Computed values

We ran r2SCAN on HSE06 geometries on Re on Si's site in diamond cubic Si in Fd-3m (charge +1, spin 1, about Td symmetry, nucleus: Si with 3 Si at 2.37 Å and 1 Re at 2.41 Å, 2.41 Å from the atom with the most spin, mean of 4 alike) and found that its net spin on the atom (in its Voronoi cell) is 0.002 electrons.